Simulation summary

Calculations on a Ga atom (bonded to 5 O; 3.96 Å from the defect) at an O vacancy (charge 0; the missing O was bonded to 1 In and 3 Zn; nearest metals Zn at 1.6 Å, In at 1.7 Å, Zn at 1.8 Å, Zn at 2.8 Å and Zn at 3.3 Å) in amorphous-phase InGaZnO4 with r2SCAN meta-GGA (remark: such values missed their lab check; a learned potential made the glass; includes a lasting rearrangement of the glass) yield a ⁷¹Ga NMR quadrupolar coupling parameter C_Q of 3.6 MHz and an electric field gradient asymmetry parameter of 0.69.
Calculations on a Ga atom (bonded to 5 O; 3.18 Å from the defect) at an O vacancy holding two H (charge +2; as one H on metal and a hydroxyl; the missing O was bonded to 2 In and 1 Ga; nearest metals In at 2.1 Å, In at 2.4 Å, Ga at 2.4 Å, Ga at 3.2 Å and Zn at 3.5 Å) in a-InGaZnO (In:Ga:Zn = 3:1:2) with HSE06 on r²SCAN geometries (remark: such values missed their lab check; a learned potential made the glass) yield a ⁷¹Ga NMR quadrupolar coupling parameter C_Q of -20.0 MHz.